First-principles data

With DFT (r2SCAN), we obtain for HoMoO4F in #14 a wavenumber of the most intense infrared band of 731 cm⁻¹, an integrated molar absorption coefficient of the strongest IR band of 1231 km/mol, a total integrated IR intensity of 4998 km/mol and a highest infrared-active longitudinal optical mode frequency of 996 cm⁻¹. With r²SCAN+U and HSE06, we obtain for 2H-CsNiF3 a wavenumber of the most intense infrared band of 334 cm⁻¹, an integrated molar absorption coefficient of the strongest IR band of 318 km/mol, a total integrated IR intensity of 791 km/mol and a highest infrared-active longitudinal optical mode frequency of 460 cm⁻¹. With DFT (r2SCAN), we obtain for YBiO3 (yttrium bismuth oxide) in #62 a wavenumber of the most intense infrared band of 328 cm⁻¹, an integrated molar absorption coefficient of the strongest IR band of 1048 km/mol, a total integrated IR intensity of 5064 km/mol and a highest infrared-active longitudinal optical mode frequency of 610 cm⁻¹. With DFT (r2SCAN), we obtain for Sc2Se3 in C2/m a wavenumber of the most intense infrared band of 186 cm⁻¹, an integrated molar absorption coefficient of the strongest IR band of 843 km/mol, a total integrated IR intensity of 3102 km/mol and a highest infrared-active longitudinal optical mode frequency of 312 cm⁻¹. Calculations on Sc4Ti3O12 in P-1 with DFT (r2SCAN) yield a wavenumber of the most intense infrared band of 303 cm⁻¹, an integrated molar absorption coefficient of the strongest IR band of 1878 km/mol, a total integrated IR intensity of 27105 km/mol and a highest infrared-active longitudinal optical mode frequency of 809 cm⁻¹. With r²SCAN and HSE06, we obtain for LiSr2CoN2 (lithium strontium cobalt nitride) in #136 a wavenumber of the most intense infrared band of 653 cm⁻¹, an integrated molar absorption coefficient of the strongest IR band of 1733 km/mol, a total integrated IR intensity of 4042 km/mol and a highest infrared-active longitudinal optical mode frequency of 715 cm⁻¹. Calculations on AlCrS3 in Cmc21 with r²SCAN+rVV10 and PBEsol+U yield a wavenumber of the most intense infrared band of 508 cm⁻¹, an integrated molar absorption coefficient of the strongest IR band of 537 km/mol, a total integrated IR intensity of 1760 km/mol and a highest infrared-active longitudinal optical mode frequency of 543 cm⁻¹. With DFT (r2SCAN), we obtain for SrGaTaO5 (strontium gallium tantalum oxide) in #15 a wavenumber of the most intense infrared band of 547 cm⁻¹, an integrated molar absorption coefficient of the strongest IR band of 1735 km/mol, a total integrated IR intensity of 8926 km/mol and a highest infrared-active longitudinal optical mode frequency of 800 cm⁻¹.